[r²SCAN with HSE06 band edges] Ca2HfZrO6 (P21/c), vanadium on the hafnium site, in the growth limit that most favours this defect: formation energy with Fermi level in mid gap = 0.60 eV
[r²SCAN with HSE06 band edges] Sr2(NO3)(OH)3 (P-62m), point defect V_H, in equilibrium with the host's decomposition products: formation energy with Fermi level in mid gap = 1.00 eV
[r2SCAN meta-GGA] Sc5Ti (Cmmm): electrons outside the atoms per formula unit = 0.31
[r²SCAN with HSE06 band edges] GaAl3P4 (P-43m), point defect Ce_Ga (remark: further charges may be stable): zero phonon line (electron capture at charge +1) = 1.73 eV, relaxation energy (electron capture at charge +1) = 0.20 eV, mean phonon energy (electron capture at charge +1) = 44 meV, emission peak if radiative (electron capture at charge +1) = 1.54 eV, emission width at 300 K (electron capture at charge +1) = 0.26 eV